DFT-r2SCAN gives cubic Mn3ScN4 (space group Pm-3m) a theoretical density of 5.60 g/cm³, a cohesive energy (E_coh) of 5.05 eV/atom and a density of states at the Fermi energy of 0.243 per eV per atom. r2SCAN+rVV10 gives monoclinic ordered Ba1.5Sr0.5C3 (space group Pm) a theoretical density of 4.27 g/cm³, a formation energy ΔEcp relative to the most competing phases of 12 meV/atom and a cohesive energy (E_coh) of 5.64 eV/atom. r2SCANh predicts that triclinic Ag16Cd8PtGe7S32 (space group P1) has a theoretical density of 4.94 g/cm³ and a formation energy ΔEcp relative to the most competing phases of 38 meV/atom. DFT-r2SCAN predicts that Fe3Al2Si3 (space group P-4n2) has a theoretical density of 5.22 g/cm³, a formation energy ΔEcp relative to the most competing phases of 127 meV/atom and a cohesive energy (E_coh) of 4.56 eV/atom. DFT-r2SCAN predicts that Dy2Co2Sn (space group Immm) has a theoretical density of 9.39 g/cm³, a formation energy ΔEcp relative to the most competing phases of 118 meV/atom and a density of states at the Fermi energy of 0.63 per eV per atom. DFT-r2SCAN gives orthorhombic ordered Zr0.25Ti0.75N (space group Cmmm) a theoretical density of 5.94 g/cm³, a formation energy ΔEcp relative to the most competing phases of 53 meV/atom, a cohesive energy (E_coh) of 6.75 eV/atom and a density of states at the Fermi energy of 0.42 per eV per atom. DFT-HSE06 gives monoclinic KMn15Se15I (space group Cm) a theoretical density of 4.15 g/cm³ and a formation energy ΔEcp relative to the most competing phases of 72 meV/atom. r2SCAN+rVV10 predicts that trigonal MgGe2Te2 (space group P-3m1) has a theoretical density of 5.05 g/cm³, a formation energy ΔEcp relative to the most competing phases of 73 meV/atom, a cohesive energy (E_coh) of 3.36 eV/atom and a density of states at the Fermi energy of 0.12 per eV per atom. r2SCAN+U predicts that Rb2AgFeF6 (space group Fm-3m) has a theoretical density of 4.58 g/cm³ and a formation energy ΔEcp relative to the most competing phases of -13 meV/atom. r2SCAN+rVV10 predicts that Lu2SeS2 (space group Immm) has a theoretical density of 6.50 g/cm³, a formation energy ΔEcp relative to the most competing phases of 4 meV/atom and a cohesive energy (E_coh) of 5.86 eV/atom. DFT-r2SCAN gives cubic Sm3Fe4Ge13 (space group Pm-3n) (nonmagnetic calculation) a theoretical density of 7.84 g/cm³ and a density of states at the Fermi energy of 0.434 per eV per atom. r2SCAN+D4 predicts that monoclinic Li6AlTa24Se49 (space group C2/m) has a theoretical density of 7.82 g/cm³, a formation energy ΔEcp relative to the most competing phases of 55 meV/atom and a density of states at the Fermi energy of 0.30 per eV per atom. DFT-r2SCAN predicts that tetragonal ZrTaSi (space group I4/mmm) has a theoretical density of 9.16 g/cm³, a cohesive energy (E_coh) of 6.87 eV/atom and a density of states at the Fermi energy of 0.448 per eV per atom. r2SCAN+rVV10 predicts that 4H-Au (space group P63/mmc) has a theoretical density of 18.97 g/cm³, a formation energy ΔEcp relative to the most competing phases of 2 meV/atom, a cohesive energy (E_coh) of 3.81 eV/atom and a density of states at the Fermi energy of 0.27 per eV per atom. Experiment gives Au (Fm-3m) a density of 19.3 g/cm³ (pure) and a cohesive energy of 368.2 kJ/mol, or 3.816 eV per atom (enthalpy of atomisation). r2SCAN+rVV10 predicts that Ac5Ge3 (space group P63/mcm) has a theoretical density of 8.20 g/cm³, a formation energy ΔEcp relative to the most competing phases of 61 meV/atom, a cohesive energy (E_coh) of 4.63 eV/atom and a density of states at the Fermi energy of 0.71 per eV per atom. DFT-r2SCAN predicts that tetragonal CuZn2GaTe4 (space group I-42m) has a theoretical density of 5.75 g/cm³, a formation energy ΔEcp relative to the most competing phases of 5 meV/atom and a cohesive energy (E_coh) of 2.80 eV/atom. DFT-r2SCAN gives rhombohedral Os3Ir7Al11 (space group R3m) a theoretical density of 12.62 g/cm³, a formation energy ΔEcp relative to the most competing phases of 57 meV/atom, a cohesive energy (E_coh) of 6.27 eV/atom and a density of states at the Fermi energy of 0.33 per eV per atom. DFT-PBEsol predicts that β-HfB2O5 has a theoretical density of 6.87 g/cm³ and a formation energy ΔEcp relative to the most competing phases of -31 meV/atom. DFT-r2SCAN predicts that BiZnO3 (space group R3) has a theoretical density of 8.44 g/cm³, a formation energy ΔEcp relative to the most competing phases of 116 meV/atom and a cohesive energy (E_coh) of 3.65 eV/atom. DFT-r2SCAN gives hexagonal BaNb2O4 (space group P63/mmc) a theoretical density of 6.39 g/cm³, a formation energy ΔEcp relative to the most competing phases of 105 meV/atom and a cohesive energy (E_coh) of 6.54 eV/atom. DFT-r2SCAN predicts that monoclinic BaGe4O9 (space group C2) (nonmagnetic calculation) has a theoretical density of 5.20 g/cm³ and a cohesive energy (E_coh) of 5.15 eV/atom. Measurements on BaGe4O9 (hexagonal) find a density of 5.09 g/cm³. r2SCAN+U+rVV10 predicts that orthorhombic CuTcO4 (space group Pbcn) has a theoretical density of 5.54 g/cm³ and a formation energy ΔEcp relative to the most competing phases of 43 meV/atom. DFT-r2SCAN gives orthorhombic CoBeB (space group Pnma) a theoretical density of 5.88 g/cm³, a formation energy ΔEcp relative to the most competing phases of 34 meV/atom, a cohesive energy (E_coh) of 5.13 eV/atom and a density of states at the Fermi energy of 0.31 per eV per atom. DFT-r2SCAN gives Hf2GeSb (space group P63/mmc) a theoretical density of 10.41 g/cm³, a formation energy ΔEcp relative to the most competing phases of -28 meV/atom, a cohesive energy (E_coh) of 5.49 eV/atom and a density of states at the Fermi energy of 0.52 per eV per atom. DFT (LDA) gives TaMo2B2 (space group P4/mbm) a theoretical density of 11.50 g/cm³, a formation energy ΔEcp relative to the most competing phases of 94 meV/atom and a density of states at the Fermi energy of 0.51 per eV per atom. DFT-r2SCAN gives cubic LuH (space group Fm-3m) a theoretical density of 10.83 g/cm³, a cohesive energy (E_coh) of 3.63 eV/atom and a density of states at the Fermi energy of 0.673 per eV per atom. DFT-r2SCAN gives cubic La12Pd24Zn8Ga (space group Pm-3m) a theoretical density of 8.74 g/cm³, a formation energy ΔEcp relative to the most competing phases of 32 meV/atom, a cohesive energy (E_coh) of 4.35 eV/atom and a density of states at the Fermi energy of 0.33 per eV per atom. DFT-r2SCAN predicts that cubic LaTl7 (space group Fm-3m) has a theoretical density of 11.06 g/cm³, a formation energy ΔEcp relative to the most competing phases of 31 meV/atom, a cohesive energy (E_coh) of 2.50 eV/atom and a density of states at the Fermi energy of 0.51 per eV per atom. DFT-r2SCAN predicts that orthorhombic PtIn3 (space group Cmcm) has a theoretical density of 10.39 g/cm³, a formation energy ΔEcp relative to the most competing phases of 51 meV/atom, a cohesive energy (E_coh) of 3.63 eV/atom and a density of states at the Fermi energy of 0.24 per eV per atom. r2SCAN+rVV10 predicts that KCuZrSe3 (space group Cmcm) has a theoretical density of 5.03 g/cm³, a formation energy ΔEcp relative to the most competing phases of -56 meV/atom and a cohesive energy (E_coh) of 4.50 eV/atom. DFT-r2SCAN gives orthorhombic NiSi (space group Pmmn) a theoretical density of 6.37 g/cm³, a formation energy ΔEcp relative to the most competing phases of 61 meV/atom, a cohesive energy (E_coh) of 5.07 eV/atom and a density of states at the Fermi energy of 0.25 per eV per atom. When NiSi (Pnma) is measured, the density is 5.92 g/cm³. r2SCAN+rVV10 gives BaAuC6 (space group Pmm2) a theoretical density of 6.02 g/cm³, a formation energy ΔEcp relative to the most competing phases of 40 meV/atom, a cohesive energy (E_coh) of 6.72 eV/atom and a density of states at the Fermi energy of 0.23 per eV per atom.